DFT results

r2SCAN+SOC gives ZrCu2Ge [P63/mmc] a formation energy per atom of -0.4 eV atom⁻¹.

r2SCAN+SOC predicts that TaV2C2 [Immm] has a formation energy per atom of -0.7 eV atom⁻¹.

PBEsol+D3 gives ZnIn2SnO6 [R3] a formation energy per atom of -1.7 eV atom⁻¹.

r2SCAN+D3(BJ) gives La3YTeSe3At4 [Cm] a formation energy per atom of -1.9 eV atom⁻¹.